Computed values

crystal & symmetry & system & method & lattice constant a [Å] & lattice constant c [Å] & density [g/cm³] & mean distance to the nearest neighbour [Å] & shortest distance from Sn to its first shell of neighbours [Å] & longest distance from Sn to its first shell of neighbours [Å] & experimental value \\
\hline
2H-SnS2 & P-3m1 & at 3 GPa & PBE+D3(BJ) & 3.632 & 5.467 & 4.859 & 2.564 & 2.564 & 2.564 & SnS2 (2H, P-3m1) at ambient pressure: a = 3.647, c = 5.899 Å; SnS2 (berndtite, P-3m1) at ambient pressure: density 4.5 g/cm³ (synthetic) \\